Task: estimate the HSE06-D3(BJ) on r2SCAN+rVV10 geometries result for a bilayer of GaSe-type GaInTe2 (Te-In-Ga-Te from the bottom) on GaSe-type GaInTe2 (Te-Ga-In-Te from the bottom) sliding from AbbA BccB to AbbA CaaC stacking (stacking notation starts at the bottom, capitals mark anions) (remark: not checked against measurements).
Answer: change in the vacuum-to-vacuum electric potential difference, top minus bottom 52.9 mV and switchable vertical polarization in 2D (half the absolute difference in areal dipole density between the two states) 0.234 pC/m

Task: estimate the HSE06-D3(BJ) on r2SCAN+rVV10 geometries result for parallel bilayer GaSe-type InS, AbbA BccB to AbbA CaaC sliding pathway (stacking notation starts at the bottom, capitals mark anions) (remark: not checked against measurements).
Answer: change in the vacuum-to-vacuum electric potential difference, top minus bottom -38.6 mV and switchable vertical polarization in 2D (half the absolute difference in areal dipole density between the two states) 0.171 pC/m

Q: What does HSE06-D3(BJ) on r2SCAN+rVV10 geometries give for an antiparallel bilayer of CdI2-type ZnBr2 on PtSe2 sliding from AbC AcB to AbC BaC stacking (stacking order: bottom → top, anions: uppercase, in-plane lattices: strained to match) (remark: not checked against measurements)?
A: The change in the vacuum-to-vacuum electric potential difference, top minus bottom is -64.0 mV and the switchable vertical polarization in 2D (half the absolute difference in areal dipole density between the two states) is 0.283 pC/m.

Q: What does HSE06-D3(BJ) on r2SCAN+rVV10 geometries give for a bilayer of ZrSSe (Se-Zr-S from the bottom) on GaSe sliding from AbbA BaC to AbbA CbA stacking (stacking order: bottom → top, anions: uppercase, in-plane lattices: strained to match) (remark: not checked against measurements)?
A: The change in the vacuum-to-vacuum electric potential difference, top minus bottom is -46.1 mV and the switchable vertical polarization in 2D (half the absolute difference in areal dipole density between the two states) is 0.204 pC/m.